Simulation summary

| Compound | System | Theory | Remark | Adsorption-induced vacuum level shift ΔE_vac (relative to the surface without adsorbate) [eV] |
|---|---|---|---|---|
| dried amorphous SiO₂ surface with strained, exposed Si and a free OH density of 1.4 nm⁻² | reacted SiHMe3 (split into C3H9Si (on O) and H (on Si)), coverage 0.69 per nm² | r²SCAN on r²SCAN+rVV10 geometries | one small patch, and a learned potential made the glass; the surface is metastable, as it has a lower form; other products may be lower | -0.35 |